Calculated properties

compound  symmetry  system  method  result
yttrium copper sulfide (YCuS2)  No. 62  substitutional As impurity at the S site (As_S) (4-fold site), sublattice concentration 1/16  r2SCAN  substitution energy 3.05 eV
PdTeI2  -  atomically thin sheet  r2SCAN  electron affinity 5.45 eV